Computed values

## Hf-Ti-Rh-In compound HfTi2Rh4In [C2/m, monoclinic]
HSE06 results
remark: doubtful: it includes the strain energy of another functional's geometry
enthalpy of mixing ΔH_mix from the R-3m end members Hf3Rh4In and Ti3Rh4In: 29.02 meV per atom

## famatinite-type Cu3SbSe4, Te-on-Sb substitution (Te_Sb), site fraction 1/4
LDA results
electronic density of states near the Fermi level (within about 0.4 eV): 0.399 states/eV per atom

## iron rhodium boride (Fe2Rh6B) [Fm-3m, cubic], (111) face, 8.9 Å slab
PBEsol+DMFT results
highest long-lived on-site d-electron moment in the paramagnetic (PM) phase: 2.970 μB
max. instantaneous d moment: 3.095 μB

## potassium gold phosphide (K5AuP2) [R-3m, rhombohedral], (11-20) face, 13.9 Å slab
HSE06 results
E_vac − E_VBM: 2.54 eV

## Hf-Ta-Ag compound HfTa5Ag2 [P-4m2, tetragonal]
r2SCAN results
electronic density of states near the Fermi level (within about 0.4 eV): 0.959 states/eV per atom
enthalpy of mixing ΔH_mix from the Pm-3n end members Ta3Ag and Hf3Ag: -5.350 meV per atom

## Al5As3Sb2 [Imm2]
HISS results
calculated VBM–CBM gap: 1.58 eV

## Zn3HgS3Se [R3m, rhombohedral]
RS-DDH+SOC results
calculated maximum gap around the Fermi energy: 1.792 eV
calculated occupied-unoccupied gap: 1.792 eV

## chromium silicon telluride [R-3, rhombohedral], 2D sheet, layer count 2
LDA results
largest atomic spin magnetic moment: 2.850 μB

## hafnium tantalum carbide (HfTa5C6) [P-3m1, trigonal], neutral C monovacancy (V_C) (site 2 of 3), relative to the pure elements, supercell of 48 atoms
PBEsol results
remark: doubtful
defect formation enthalpy ΔHf: 0.49 eV

## copper mercury tin sulfide (Cu2HgSnS4) [I-42m, tetragonal], Co-on-Hg substitution (Co_Hg), site fraction 1/4
r2SCAN results
lattice constant a: 5.527 angstrom
length of lattice vector c: 10.90 angstrom
avg. dopant–NN distance (4 neighbors): 2.322 angstrom
volume change per atom: -2.429 %

## Ni-Al compound NiAl2 [I4/mmm, tetragonal], (100) face, 10.0 Å slab
PBEsol results
electronic density of states near the Fermi level (within about 0.2 eV): 0.571 states/eV per atom

## SnPb4S3Se2 [Cm, monoclinic]
BEEF-vdW results
remark: doubtful
electron band mass: 0.22 m_e

## Be8SeO7 [P3m1, trigonal]
r2SCAN results
D_calc: 3.404 g/cc
average nearest-neighbor distance: 1.687 angstrom
lattice constant a: 5.696 angstrom
length of lattice vector c: 4.566 angstrom
mean separation ⟨d⟩ between oxygen and its 4 closest neighbors: 1.700 angstrom
mean separation ⟨d⟩ between selenium and its 4 closest neighbors: 2.044 angstrom

## Rh-Co compound RhCo8 [I4/mmm, tetragonal], neutral Co monovacancy (V_Co) (next to 10 Co and 2 Rh), supercell of 27 atoms
HISS results
remark: doubtful: the cells may be in different spin or electronic states, so their differences needn't come from the stated change
electronic density of states near the Fermi level (within about 0.4 eV): 0.203 states/eV per atom
degree of spin polarisation around EF: 14.88 %
total spin magnetic moment of the cell: 47.01 μB
largest atomic spin magnetic moment: 2.295 μB

## At2Br [C2, monoclinic], 2D sheet, layer count 2
r²SCAN+D3(BJ) results
calculated VBM–CBM gap: 1.12 eV

## calcium gold aluminum silicide (Ca2Au3Al4Si2) [Cmmm, orthorhombic]
MS0 results
electronic density of states near the Fermi level (within about 0.4 eV): 0.303 states/eV per atom